Formula & Space group & System & Theory & Result \\
\hline
Ni5Cu3Al4 & P3m1 & at 15 GPa & MACE-MPA-0 (machine-learned potential) & volume per atom 11.0 A^3/atom \\
NiAs-type MoN & P63/mmc, #194 & biaxially strained by +2.25% in the (0001) plane & DFT (PBEsol) & electronic density of states near the Fermi level (within about 0.2 eV) 0.474 states/eV per atom; avg. Fermi velocity vF 6.832 10⁵ m/s; ΔE vs. the undeformed cell 19.95 meV atom⁻¹; direction-averaged in-plane stress σip (positive for tension) 14.38 GPa \\
NaLiMn3O6 & C2, #5 & +3% strain applied along the [100] axis & DFT (PBEsol) & net magnetic moment μ 0.45 μ_B/atom \\
CoPtNi2Si4 & Pm, #6 & - & SevenNet-l3i5 (machine-learned potential) & incompressibility 165 GPa \\